First-principles data

With r2SCAN+D3(BJ), we obtain for KPtO6I [P312] a mean electronic relative permittivity of 3.790, a long-wavelength refractive index (mean over directions) of 1.947 and a birefringence (extraordinary less ordinary index) of -0.561.

Calculations on tetragonal W$_{3}$Si$_{4}$ [I4/mmm] with DFT-PBEsol yield a phonon-limited resistivity at 300 K of 18.7 μΩ cm.

With GW (G₀W₀@r2SCAN), we obtain for monoclinic GaSeI [C2/m] a calculated band gap of 2.66 eV.

With PBEsol+DMFT, we obtain for orthorhombic MnAlSn [Pnma] (-1.6% biaxial strain in the (001) plane) a largest lasting moment of a d shell in the paramagnet of 0.319 μB and a largest instantaneous moment of a d shell of 1.893 μB.

With BLYP, we obtain for BaCaTe2 [P4/mmm] a formation energy of -1.86 eV per atom.

Calculations on trigonal Cd$_{6}$Te$_{5}$Se [P31m] with Stillinger-Weber (force field) yield a bulk modulus of 44 GPa.

Calculations on orthorhombic HfTiC [Pmn2$_{1}$] with BEEF-vdW yield a formation energy of -0.62 eV per atom.

With DFT-PBEsol, we obtain for hexagonal Gd$_{2}$Ni$_{2}$GeSi [P-6m2] a bulk modulus of 85 GPa.

Calculations on trigonal Ir$_{4}$S$_{3}$OCl$_{4}$ [P3m1] with r2SCAN+rVV10 (remark: without LO-TO splitting) yield a highest zone-center phonon of 508 cm⁻¹.

With DFT (LDA), we obtain for orthorhombic Pb$_{2}$SrS$_{3}$ [Immm] a calculated band gap of 1.19 eV.

Calculations on monoclinic CaAsN [P2$_{1}$/m] with DFT (LDA) (remark: without LO-TO splitting) yield a highest zone-center phonon of 729 cm⁻¹.

Calculations on monoclinic Zn$_{2}$SnSeS$_{3}$ [Cm] with SG4 yield a hole mass (harmonic mean over directions) of 0.363 m_e and an energy of mixing from Zn2SnSe4 and Zn2SnS4 in the I-42m structure of 2.692 meV/atom.

With WC, we obtain for trigonal In$_{5}$AlP$_{4}$Bi$_{2}$ [P3m1] a density of states within about 0.4 eV of the Fermi level of 0.168 states/eV per atom.

With DFT-PBEsol, we obtain for rhombohedral CdZn$_{4}$S$_{5}$ [R3m] a static dielectric constant of 9.2.

Calculations on monoclinic Cd$_{3}$In$_{3}$P$_{3}$Se$_{2}$S [Cm] (at 0.5 GPa) with DFT-r2SCAN yield a calculated smallest direct gap of 1.061 eV.

With BLYP, we obtain for trigonal Hf$_{2}$W$_{3}$VC$_{6}$ [P3m1] a density of states within about 0.4 eV of the Fermi level of 0.414 states/eV per atom.